Calculated properties

rVV10 run on Se4SnZr (#11), free-standing 2D crystal, 2-layer stack finished: cleavage energy E_cl = 0.40 J/m²
r2SCAN+rVV10 run on AuBr4Tl (#12), free-standing 2D crystal, 2-layer stack finished: cleavage energy E_cl = 0.23 J/m²
r2SCAN+D3(BJ)-ATM+SOC run on Mo4S5Se2Te (Pm), sheet, 2 layers finished: cleavage energy E_cl = 0.33 J/m²
rVV10 run on Se4TaW (#51), free-standing 2D crystal, 1 layer thick finished: cleavage energy E_cl = 0.48 J/m²
rev-vdW-DF2 run on Te6Ti2Zr (#162), free-standing 2D crystal, 2-layer stack finished: cleavage energy E_cl = 0.39 J/m²
HSE06+D3 run on Cl2GeY2 (#166), free-standing 2D crystal, 1 layer thick finished: cleavage energy E_cl = 0.16 J/m²
HSE06+D3 run on Cl2PRh (#156), free-standing 2D crystal, 3-layer stack finished: cleavage energy E_cl = 0.25 J/m²
rVV10 run on ZrTeS4 (P2/m), sheet, 4 layers finished: cleavage energy E_cl = 0.38 J/m²